| Compound | System | Functional | Remark | Binding energy E$_{b}$ ($\mathrm{Si_{Y}}^{-2}$ + $\mathrm{V_{O}}^{-1}$ -> ($\mathrm{Si_{Y}}$-$\mathrm{V_{O}}$)$^{-3}$, positive means attraction) [eV] |
|---|---|---|---|---|
| bixbyite Y$_{2}$O$_{3}$ | Si–vacancy complex ($\mathrm{Si_{Y}}$–$\mathrm{V_{O}}$) | PBE0 | some electrons of Si_Y(-2) may be the host's own | 1.57 |